According to r²SCAN+rVV10, BaTe6 (space group P4/mmm, No. 123) has a spectral bandwidth of optical hyperbolicity of 1.41 eV, a chroma of 1, a color coordinate L* of 85, an a* of -1, a CIE b* of -1 and a lowest principal plasma energy of 0.38 eV.